First-principles data

the reaction of GaClF2 with HCl to form GaCl2F and HF in the gas phase was studied in ωB97X-D3(BJ), where its newly formed Ga–Cl bond distance in product 1 equals 2.10 Å, its Mayer bond order of the new Ga-Cl bond in the first product equals 1.20, its Hirshfeld charge q(Ga) in the first product equals 0.62 e, its distance between the newly bonded H and F atoms in the second product equals 0.93 Å and its H–F Mayer bond order in the second product (new bond) equals 0.97.